When NbMo$_{2}$Al (Fm$\bar{3}$m) is calculated with r2SCAN, the magnetic moment is 0.00 μB/atom. We ran r²SCAN+rVV10 on Nb$_{2}$OCl$_{7}$ (Fmm2) and found that its E$_{f}$ is -1.75 eV/atom. When CsCl-type PdBe is calculated with r²SCAN+rVV10, the magnetic moment is 0.00 μB/atom. When Rb2PdH3 (Immm) is calculated with r²SCAN+rVV10, for the best-conducting or the mean polarisation, the photon energy at which the imaginary part of the interband dielectric function reaches 1 (highest-conductivity polarization or polarization average) is 0.85 eV and the lowest plasmon energy (best-conducting or mean polarization) is 3.51 eV.